Simulation summary

K2PdH2 in I4/mmm, no. 139 by r²SCAN => conduction-band effective mass 0.34 m₀
BeZn2OTe2 in P63mc by HSE06 => conduction-band effective mass 0.16 m₀